Computed values

With DFT-PBEsol, we obtain for the (11-20) surface plane of ordered Cd<sub>0.75</sub>Zn<sub>0.25</sub>S<sub>0.25</sub>Te<sub>0.75</sub> (No. 160) (thickness t = 11.0 Å) an E<sub>vac</sub> − E<sub>CBM</sub> of 4.05 eV. Calculations on the (010) surface plane of ordered In<sub>0.8</sub>Al<sub>0.2</sub>N (No. 8) (thickness t = 6.9 Å) with DFT-PBEsol yield an E<sub>vac</sub> − E<sub>CBM</sub> of 4.62 eV. Calculations on the (010) surface plane of NbInSr<sub>2</sub>O<sub>6</sub> (No. 14) (thickness t = 8.6 Å) with r2SCAN+D3(BJ)-ATM yield an E<sub>vac</sub> − E<sub>CBM</sub> of 3.01 eV. Calculations on the (010) surface plane of CdSiN<sub>2</sub> (No. 33) (thickness t = 6.7 Å) with DFT-HSE06 yield an E<sub>vac</sub> − E<sub>CBM</sub> of 3.62 eV. Calculations on the (100) surface plane of Cs<sub>4</sub>TeHI (No. 107) (thickness t = 5.6 Å) with DFT-r2SCAN yield an E<sub>vac</sub> − E<sub>CBM</sub> of 0.57 eV. Calculations on the (010) surface of BeZnTe2 (Pna21) (12.4 Å film) with DFT-HSE06 yield an E<sub>vac</sub> − E<sub>CBM</sub> of 2.92 eV. Calculations on the (010) surface plane of InHgCuTe<sub>3</sub> (No. 8) (thickness t = 8.9 Å) with HISS yield an E<sub>vac</sub> − E<sub>CBM</sub> of 3.75 eV. With SOGGA, we obtain for the (11-20) surface plane of ordered Cd<sub>0.6</sub>Hg<sub>0.2</sub>Zn<sub>0.2</sub>S (No. 160) (thickness t = 4.1 Å) an E<sub>vac</sub> − E<sub>CBM</sub> of 3.85 eV.